Crystal, Case, Theory, Ge-Si Wiberg bond order (bond to the leaving group), Intrinsic atomic orbital charge on the central Ge [e], Intrinsic atomic orbital charge on the leaving Si [e]
TS2 for cleavage of the Ge–Si bond of the SiGe model cluster Ge(SiH3)(OH)F-SiH3 by HF in water, "3 further explicit waters, etchant at 1 mol/L, associative path; at this point: Ge-Si breaks", ωB97M-V/SMD//B3LYP-D4, 0.08, 1.40, -0.26
the second transition state in the aqueous oxidation of the Ge-Si bond of GeH2(SiH3)-SiH3 (a cluster model of SiGe) by H2O2, "6 further explicit waters, etchant at 1 mol/L, multistep oxidation; at this point: Ge-Si breaks", ωB97M-V/SMD//B3LYP-D4, 0.29, -0.34, 0.87
the second transition state in the aqueous cleavage of the Ge-Si bond of Ge(OH)F2-SiH3 (a cluster model of SiGe) by HF, "3 further explicit waters, etchant at 1 mol/L, associative path; at this point: Ge-Si breaks and H transfer", ωB97M-V/SMD//B3LYP-D4, 0.41, 1.65, 0.56
first transition state in the aqueous oxidation of the Ge-Si bond of GeH(SiH3)(OH)-SiH3 (a cluster model of SiGe) by H2O2 with F⁻, "3 further explicit waters, etchant at 1 mol/L, its parts already together, multistep oxidation; at this point: Si-O forms and H transfer", ωB97M-V/SMD//B3LYP-D4, 0.94, 0.43, 0.55